Within HLE17, monoclinic PtV2Te6 in C2/m, monoclinic is found to have an average DOS within approximately ±0.2 eV of the Fermi level of 0.496 states/eV per atom, a DOS spin polarization near EF of 19.41 % and a largest atomic spin magnetic moment of 2.332 μB. Within r2SCAN meta-GGA, the tetragonal Sr5Mg4Zn(101) surface in P4/mmm, tetragonal (15.9 Å film) is found to have an average DOS within approximately ±0.2 eV of the Fermi level of 0.946 states/eV per atom. Within optPBE-vdW, rhombohedral LuHCl in R-3m, rhombohedral is found to have an average DOS within approximately ±0.2 eV of the Fermi level of 0.144 states/eV per atom. Within SG4, monoclinic TaPt2SSe5 in Cm, monoclinic is found to have an average DOS within approximately ±0.2 eV of the Fermi level of 0.439 states/eV per atom. Within HSEsol, the tetragonal La6AgGa(100) surface in I4/mmm, tetragonal (8.0 Å film) is found to have an average DOS within approximately ±0.2 eV of the Fermi level of 0.861 states/eV per atom. Sc4RuCu2Ga in R-3m was studied in BEEF-vdW, where its average DOS within approximately ±0.2 eV of the Fermi level equals 0.580 states/eV per atom. Within r2SCAN+rVV10, the monoclinic La3Ni7Cu2(100) surface in C2/m, monoclinic (4.1 Å film) (remark: doubtful: the average over energy may be far from the value at the Fermi level itself, and can even change the other way) is found to have an average DOS within approximately ±0.2 eV of the Fermi level of 0.779 states/eV per atom. the tetragonal VCr7(100) surface in I4/mmm, tetragonal (4.0 Å film) was studied in r2SCAN meta-GGA, where its average DOS within approximately ±0.2 eV of the Fermi level equals 1.201 states/eV per atom. the monoclinic CeRuSn(001) surface in C2/m, monoclinic (14.4 Å film) was studied in N12, where its average DOS within approximately ±0.2 eV of the Fermi level equals 1.679 states/eV per atom. The (110) surface of Au4Ag4Sn in I4/mmm (6.3 Å film) was studied in GGA-PBEsol (remark: doubtful), where its average DOS within approximately ±0.2 eV of the Fermi level equals 0.393 states/eV per atom. Within HSE06 hybrid DFT, a (101)-oriented slab of ZrTiAg (about 10 Å thick, with Li for the outermost Ag) is found to have an average DOS within approximately ±0.2 eV of the Fermi level of 0.474 states/eV per atom, a DOS spin polarization near EF of 31.66 % and a largest atomic spin magnetic moment of 1.320 μB. Within WC, a (100)-oriented slab of Rh2Ge (about 11 Å thick, with Au for the outermost Rh) is found to have an average DOS within approximately ±0.2 eV of the Fermi level of 0.732 states/eV per atom.